{"formula": "Si-site In at the junction of amorphous Ti0.50(Si,Ge)0.50 with Si0.5Ge0.5 (sample no. 17, layer 4, site no. 1, local environment: 2 Ge, 2 Si)", "xc": "r²SCAN", "excess volume introduced by the dopant [Å3]": 4.50, "energy remaining after the dopant is removed [eV]": 0.00075, "unrecovered volume change after removing the dopant (magnitude) [Å3]": 0.46}
{"formula": "oxygen on Ni(111) at +2.7% strain", "xc": "the mean of r²SCAN and BEEF-vdW", "adsorption energy E_ads of O at 1/4 monolayer [eV]": -2.50, "differential Ead of O (θ from 1/4 to 1/2 ML) [eV]": -1.65, "differential O chemisorption energy (1/2 → 1 ML) [eV]": -0.204, "energy of surface–subsurface layer interchange in the presence of chemisorbed O [eV per atom]": 0.00}
{"formula": "oxygen on a monolayer of Zn on Mo(110)", "xc": "PET-MAD (a learned potential)", "adsorption energy E_ads of O at 1/4 monolayer [eV]": -3.02, "differential Ead of O (θ from 1/4 to 1/2 ML) [eV]": -2.97, "differential O chemisorption energy (1/2 → 1 ML) [eV]": -1.73, "O–surface stretching frequency at 1/4 ML [cm^-1]": 390}
{"formula": "a Σ5(210) grain boundary in Cu with C in hole 1 and C for its roomy atom, in a 2-fold cell", "xc": "LDA (SIESTA, on a learned potential's structure, single-ζ)", "area-specific resistance [fΩ m²]": 0.8304}